First-principles data

* CoFeCrO4 (Imma): r2SCAN+U mass density 5.17 g/cc
* Mn6FePtGe (Pm): r2SCAN magnetic moment per atom 0.43 μB per atom
* Mo3Se4Cl4 (P3m1): r2SCAN+rVV10 magnetic moment per atom 0.00 μB per atom
* Gd3Si2O6Cl5 (C2/m): r2SCAN average volume per atom 20.0 Å³ per atom
* Ca2ThMn4Si4 (Immm): r2SCAN magnetic moment per atom 0.00 μB per atom
* BeV2O6 (C2/c): PET-MAD corrected by r2SCAN, by classical dynamics at 300 K linear thermal expansivity at room temperature by molecular dynamics using an interatomic potential corrected by density functional theory 63.9 ppm/K
* CuTiF6 (P-1): r2SCAN+U average volume per atom 12.7 Å³ per atom
* MgFeAs (P-62m): r2SCAN calculated band-gap energy 0.00 eV
* Li3VS4 (Pmn21): r2SCAN mass density 1.96 g/cc, cohesive energy 3.90 eV/atom
* YbI2 (Pnma): r2SCAN+rVV10 magnetic moment per atom 0.00 μB per atom
* SrGa3 (P63/mmc), treated as non-magnetic: PBE average volume per atom 23.9 Å³ per atom
* Mn2FeCl6 (P42/mnm): r2SCAN+U+rVV10 calculated band-gap energy 3.21 eV
* Sr2HfZrO6 (P21/c): r2SCAN mass density 6.52 g/cc, cohesive energy 6.89 eV/atom
* CeV4B4 (Immm): r2SCAN mass density 6.44 g/cc, formation energy ΔEcp relative to the most competing phases 178 meV per atom, cohesive energy 5.91 eV/atom, density of states at the Fermi level 0.56 per eV per atom
* UMo4Ir15 (R-3m), compare: mixture: PBE against the same mixture PBE decomposition energy Ed (compound minus competing-phase mixture) 36 meV per atom
* HgSiO2 (Fd-3m): QSGW with the vertex quasiparticle band gap from QSGW including vertex corrections 2.82 eV, Eg^dir (QSGW + vertex) 3.63 eV